{"compound": "Ta2Sn3S2Se8", "space_group": "#156", "system": "neutral Se-site vacancy (V_Se) (site 6 of 8), 45-atom cell, from the pure elements", "method": "PET-MAD-S 1.6 (machine-learned potential)", "remark": "doubtful: it includes the strain energy of another functional's geometry", "formation energy E_f [eV]": 1.40}
{"compound": "Ti3ZnCN", "space_group": "#164", "system": "neutral N-site vacancy (V_N), 48-atom cell, from the pure elements", "method": "r2SCAN meta-GGA", "formation energy E_f [eV]": 4.09}